First-principles data

Formula; Symmetry; Functional; Result
MoTi3S4Se2Te2; Cm; rVV10; calculated band gap 0.00 eV
Nb4InTe4Se4; F-43m; r²SCAN+D3(BJ)-ATM; density of states within about 0.4 eV of the Fermi level 0.623 states/eV per atom